- CoCrO3 (R-3): r2SCAN+U avg. Bader charge (Co) 1.53 e, avg. Bader charge (Cr) 1.87 e, avg. Bader charge (O) -1.13 e
- In14GaBi (P4/mmm): r2SCAN meta-GGA avg. Bader charge (In) 0.03 e, avg. Bader charge (Ga) -0.13 e, avg. Bader charge (Bi) -0.25 e
- Cd2Pt3O8 (R-3m): r2SCAN meta-GGA avg. Bader charge (Cd) 1.36 e, avg. Bader charge (Pt) 1.60 e, avg. Bader charge (O) -0.94 e
- CaBi2F8 (C2/m): r2SCAN meta-GGA avg. Bader charge (Ca) 1.75 e, avg. Bader charge (Bi) 2.28 e, avg. Bader charge (F) -0.79 e